DFT results

DD-RSH-CAM run on InAl3As4 (P-43m), Ge at the As position, an ordered alloy finished: distance from the Ge atom to its nearest neighbour, Al (charge +1) = 2.49 Å, displacement of the Ge atom from the lattice site (charge +1) = 0.26 Å, distance from the Ge atom to its nearest neighbour, Al (charge 0) = 2.47 Å, displacement of the Ge atom from the lattice site (charge 0) = 0.11 Å